With DFT (PBEsol), we obtain for Ag4CaSb2 [No. 166] a volume of 21 Å³ per atom.
With DFT (r2SCAN), we obtain for Zn3Au3Mg2 [No. 38] a density of 10.40 g/cm³, a mean distance to the nearest neighbour of 2.721 Å, a lattice constant a of 2.917 Å, a lattice constant b of 12.47 Å, a lattice constant c of 7.335 Å and a mean distance from the Au site to its 12 nearest neighbours of 2.842 Å.
With DFT (r2SCAN), we obtain for MgPt2Zn3 [P6/mmm] a density of 10.49 g/cm³, a mean distance to the nearest neighbour of 2.636 Å, a lattice constant a of 5.118 Å, a lattice constant c of 4.259 Å and a mean distance from the Pt site to its 6 nearest neighbours of 2.592 Å.
Calculations on Pb2ZnSnSe4 [P2/m] with hybrid DFT (HSE06) yield a density of states within about 0.2 eV of the Fermi level of 0.029 states/eV per atom.
Calculations on Al2W [No. 63] with hybrid DFT (HSE06) yield a lowest optical phonon at the zone centre (negative if imaginary) of 128.5 cm⁻¹.
Calculations on ordered Sn0.25Si0.25Ge0.5 [No. 26] with DFT (PBEsol) yield a volume of 25 Å³ per atom.
With MACE-MPA-0 (machine-learned potential), we obtain for InGa2Al3As4BiSb [No. 8] a volume of 27 Å³ per atom.
Calculations on Cu3Rh2 [No. 166] ((0001)-plane biaxial strain: +1%) with r²SCAN+SOC yield a density of states within about 0.2 eV of the Fermi level of 0.863 states/eV per atom, an energy relative to the unstrained cell of 3.075 meV/atom and a mean in-plane stress, positive in tension of 3.710 GPa.